First-principles data

Y3PdZn3Ge2 [P-62m] / r²SCAN / lattice constant a: 6.941 Å / lattice constant c: 4.220 Å / density: 6.738 g cm⁻³ / average nearest-neighbor distance: 2.749 Å / separation of the closest pair of atoms: 2.668 Å